| Crystal | System | Method | Remark | Result |
|---|---|---|---|---|
| SiO2 on Si3N4 | Si atom (bonded to 2 O at 1.62 to 1.63 Å, 1 N at 1.73 Å and 1 Si at 2.38 Å; 1.4 Å from the defect's centre; 0.5 Å into the amorphous SiO2 from the interface) at an O vacancy (charge 0; 0.4 Å into the amorphous SiO2 from the interface) in a stack | r2SCAN ΔSCF on HSE06 geometries | atoms' shifts narrowly missed their lab check; one small model of the interface; the frozen core made Si's shifts 12% too large in test molecules | ΔE_B(Si 2p) relative to the same atom in the defect-free system -0.58 eV |
| 4H-SiC(11-20) surface covered with nitrided SiO2 | Si atom (bonded to 4 O at 1.60 to 1.64 Å; 5.2 Å from the defect's centre; 3.5 Å into the amorphous SiO2 from the interface) at interstitial H (charge +1; at the interface) in a stack | HSE06 ΔSCF | atoms' shifts narrowly missed their lab check; one small model of the interface; the frozen core made Si's shifts 12% too large in test molecules; includes this model's interface dipole | Si 2p core-level shift relative to the mean binding energy inside defect-free 4H-SiC 3.25 eV |